First-principles data

compound & symmetry & system & method & calculated E$_g$^dir [eV] \\
\hline
Mg2 O6 Pb1 Zr1 & R3 & +2% isotropic strain within the (0001) plane & SCAN & 2.474 \\
Bi2 O6 Pb1 Zr1 & R3 & - & HSE06 & 3.564 \\